DFT results

gas-phase dissociative ionization e⁻ + Ga(SMe)3 → Ga(SMe)2⁺ + SMe + 2 e⁻
functional: ωB97M-V//ωB97X-D3(BJ)
remark: not checked against measurements
thermochemical threshold energy at 0 K: 10.04 eV